{"compound": "amorphous 1:3:6 indium-gallium-zinc oxide", "system": "Zn atom (with a share of the trapped electrons; neighbours O at 2.02, 2.03 and 2.05 Å; nearest metal Zn at 2.43 Å; 2.4 Å from the defect) at an O vacancy (charge 0; the missing O was bonded to 1 Ga and 3 Zn; nearest metals Zn at 1.5 Å, Ga at 2.2 Å, Zn at 2.4 Å, Zn at 2.6 Å and Ga at 3.1 Å)", "method": "r²SCAN", "remark": "a learned potential made the glass; it may ionize in a larger cell", "gain ΔN_s in sphere-integrated s-state occupation, referenced to the same atom in the defect-free system": 0.09}
{"compound": "amorphous gallium-zinc oxide (1:5 Ga:Zn)", "system": "Zn atom (with a share of the trapped electrons; neighbours O at 1.94, 2.10 and 2.14 Å; nearest metal Zn at 2.42 Å; 1.59 Å from the defect) at an O vacancy (charge 0; the missing O was bonded to 1 Ga and 2 Zn; nearest metals Zn at 1.6 Å, Zn at 1.6 Å, Ga at 2.4 Å, Zn at 2.7 Å and Zn at 2.8 Å)", "method": "r²SCAN", "remark": "a learned potential made the glass", "gain ΔN_s in sphere-integrated s-state occupation, referenced to the same atom in the defect-free system": 0.07}
{"compound": "amorphous In-Ga-Zn oxide (In:Ga:Zn = 4:2:3)", "system": "Ga atom (with a share of the trapped electrons; neighbours O at 1.90, 1.94 and 1.99 Å; nearest metal Zn at 2.68 Å; 1.66 Å from the defect) at an O vacancy holding one H (charge -1; as H on metal; the missing O was bonded to 1 In, 1 Ga and 2 Zn; nearest metals Zn at 1.6 Å, Ga at 1.7 Å, Zn at 2.0 Å, In at 2.6 Å and Zn at 3.2 Å)", "method": "r²SCAN", "remark": "a learned potential made the glass; it may ionize in a larger cell; metals trap two of the electrons, and in HSE06 such forms are almost never as stable as charge +1", "gain ΔN_s in sphere-integrated s-state occupation, referenced to the same atom in the defect-free system": 0.15}
{"compound": "amorphous 4:1:1 indium-gallium-zinc oxide", "system": "In atom (with a share of the trapped electrons; neighbours O at 2.08, 2.18 and 2.32 Å; H at 2.19 Å; nearest metal In at 2.90 Å; 1.64 Å from the defect) at an O vacancy holding one H (charge -1; as H on metal; the missing O was bonded to 4 In; nearest metals In at 1.6 Å, In at 2.0 Å, In at 2.3 Å, In at 2.7 Å and In at 3.8 Å)", "method": "r²SCAN", "remark": "a learned potential made the glass; it may ionize in a larger cell; metals trap two of the electrons, and in HSE06 such forms are almost never as stable as charge +1", "gain ΔN_s in sphere-integrated s-state occupation, referenced to the same atom in the defect-free system": 0.15}